DFT results

| compound | system | functional | remark | result |
|---|---|---|---|---|
| transition state for the gas-phase ligand-exchange reaction RhCl₃ + In(CH₃)₃ → Rh(CH₃)Cl₂ + In(CH₃)₂Cl | on the singlet potential energy surface | ωB97X-D3(BJ) | - | magnitude of the imaginary frequency 99 cm-1; Rh-In distance (additional bond between the two reactants) 2.87 Å; Rh-In Mayer bond order (additional bond between the two reactants) 0.12; total Hirshfeld charge on the first reactant's atoms -0.24 e |
| transition state of the gas-phase insertion Ni(tmeda)Cl2 + SiF2 → Ni(SiClF2)(tmeda)Cl | singlet path; tmeda: tetramethylethylenediamine | ωB97X-D3(BJ) | spin-contaminated | magnitude of the imaginary frequency 80 cm-1; total Hirshfeld charge on the first reactant's atoms 0.21 e; magnitude of the net spin population on the first reactant's atoms 0.04 |
| transition state of the gas-phase protolysis MoH2Cp2 + H2O2 → MoH(OOH)Cp2 + H2 | on the singlet potential energy surface | ωB97X-D3(BJ) | - | magnitude of the imaginary frequency 926 cm-1; Mo-H distance (additional bond between the two reactants) 2.44 Å; Mo-H Mayer bond order (additional bond between the two reactants) 0.15; total Hirshfeld charge on the first reactant's atoms 0.37 e |
| transition state of the gas-phase reaction Ru(C2H5)Cp(CO)2 + C6H5OH → Ru(OC6H5)Cp(CO)2 + C2H6 | singlet path, step 1 of 2; second reactant: a molecular model of a phenolic hydroxyl; surface modeled: an oxidised carbon mask, or a resist | ωB97X-D3(BJ) | - | magnitude of the imaginary frequency 949 cm-1; Ru-H distance (additional bond between the two reactants) 1.97 Å; Ru-H Mayer bond order (additional bond between the two reactants) 0.16; total Hirshfeld charge on the first reactant's atoms 0.43 e |
| second transition state in the aqueous cleavage of the Si-N bond of Si(OH)2-NH in the ring Si(OH)2NH(SiH2NH) (a cluster model of silicon nitride) by water (helped by H3PO4) | 3 further explicit waters, etchant at 1 mol/L, associative path; at this point: 2 H transfers | B3LYP-D4/C-PCM | - | magnitude of the imaginary frequency 653 cm-1 |
| transition state of the gas-phase protolysis Ru(MeCp)2 + CH3OH → Ru(CH3O)(MeCp) + MeCpH | singlet path; MeCpH: 1-methylcyclopentadiene | ωB97X-D3(BJ) | - | magnitude of the imaginary frequency 1106 cm-1; total Hirshfeld charge on the first reactant's atoms 0.16 e |
| transition state of the gas-phase protolysis MgCp2 + HI → MgCpI + CpH | on the singlet potential energy surface | ωB97X-D3(BJ) | - | magnitude of the imaginary frequency 141 cm-1; total Hirshfeld charge on the first reactant's atoms -0.01 e |
| transition state of the gas-phase ligand exchange Ru(CH2CHCH2)2(cod) + SiH3N(CH3)2 → Ru(CH2CHCH2)(N(CH3)2)(cod) + SiH3CH2CHCH2 | singlet path; cod: 1,5-cyclooctadiene | ωB97X-D3(BJ) | - | magnitude of the imaginary frequency 169 cm-1; total Hirshfeld charge on the first reactant's atoms 0.17 e |
| the transition state of the gas-phase protolysis WH2Cp2 + CH3SH → WH2(CH3S)Cp + CpH | singlet path | ωB97X-D3(BJ) | - | magnitude of the imaginary frequency 1289 cm-1; total Hirshfeld charge on the first reactant's atoms -0.03 e |